With r²SCAN+U+rVV10, we obtain for Mo(OH)3·H2O (space group Pc) a formation energy per atom of -1.3 eV per atom.
Calculations on AuCu3-type USn3 with r2SCAN meta-GGA yield a formation energy per atom of -0.3 eV per atom. In the lab, it shows a formation enthalpy of -96.6 kJ/mol, or -0.25 eV/atom (298 K).
With r²SCAN+U, we obtain for KMgCrF6 (space group R3m) a formation energy per atom of -3.3 eV per atom.
With r2SCAN meta-GGA, we obtain for PdTl6Pb (space group I4/m) a formation energy per atom of 0.0 eV per atom.
With r²SCAN+rVV10, we obtain for Tl2Mg3Se4 (space group Ibam) a formation energy per atom of -1.1 eV per atom.
With r²SCAN+rVV10, we obtain for Sr2Bi2O4Te (space group I41/amd) a formation energy per atom of -1.9 eV per atom.
Calculations on WReRh (space group Ama2) with r2SCAN meta-GGA yield a formation energy per atom of 0.0 eV per atom.
With r²SCAN+D4, we obtain for P3N3Br10 (space group Cm) a formation energy per atom of -0.3 eV per atom.